MgHg₂Zn₃Se₆ (space group P3m1) | optB88-vdW | formation energy per atom: -0.59 eV per atom